First-principles data

1. interstitial O near the interface of amorphous HfO2 on amorphous Al2O3, 3.1 Å into the amorphous HfO2 from interface 1, bonded to 2 Hf + 1 O at charge +2, bonded to 3 Hf at charge -2: HISS (remark: one site in one model; shallow levels aren't counted; includes a wider rearrangement of the stack; the defect moves or rebonds away from this site) stable charge state at the VBM of amorphous HfO₂ 2 e, charge state of lowest formation energy at the conduction band minimum of amorphous HfO₂ -2 e
2. V_O with added Cl near the a-HfO₂/a-SiO₂ interface, within non-crystalline HfO₂, 0.3 Å from interface no. 1: HSE06 (remark: one site in one model; shallow levels aren't counted) stable charge state at the VBM of amorphous HfO₂ 1 e, charge state of lowest formation energy at the conduction band minimum of amorphous HfO₂ -1 e